DFT results

When Ti2CAs (R-3m, rhombohedral) is calculated with MS-PBEl, the DOS within ~0.2 eV of EF is 0.629 states/eV per atom, the mean Fermi speed is 3.413 10⁵ m/s and the energy relative to the P63/mmc phase is 96.76 meV atom⁻¹. We ran PBEsol on Zr3Nb3N4 (R32, rhombohedral) (at the lattice parameters of Zr3Mo3N4) and found that its DOS within ~0.2 eV of EF is 0.502 states/eV per atom. When alpha-arsenic (uniaxial ε_[11-20] = -3%, ε⊥ = 0) is calculated with rVV10, the DOS within ~0.2 eV of EF is 0.124 states/eV per atom, the strain energy is 8.419 meV atom⁻¹ and the σ (uniaxial, tension positive) is -3.839 GPa. When Zr2CN (Pnnm, orthorhombic) is calculated with HSEsol, the DOS within ~0.2 eV of EF is 0.218 states/eV per atom. We ran HSE06 on CaAuAs (P-6m2) (+4.5% uniaxial strain along [1-100], other dimensions held) and found that its DOS within ~0.2 eV of EF is 0.159 states/eV per atom, its mean Fermi speed is 4.137 10⁵ m/s, its strain energy is 19.25 meV atom⁻¹ and its σ (uniaxial, tension positive) is 5.608 GPa. We ran LDA on Ag2CuRu (I-4m2, tetragonal) and found that its DOS within ~0.2 eV of EF is 1.205 states/eV per atom, its mean Fermi speed is 1.611 10⁵ m/s, its spin polarization P close to the Fermi level is -44.50 % and its highest spin moment of any atom is 0.958 Bohr magnetons. We ran r²SCAN+rVV10 on TaAu (Cmcm) and found that its DOS within ~0.2 eV of EF is 0.648 states/eV per atom and its mean Fermi speed is 4.867 10⁵ m/s. When CaPdAl6 (P4/mmm, tetragonal) ((001)-plane biaxial strain: -0.8%) is calculated with LAK, the DOS within ~0.2 eV of EF is 0.267 states/eV per atom.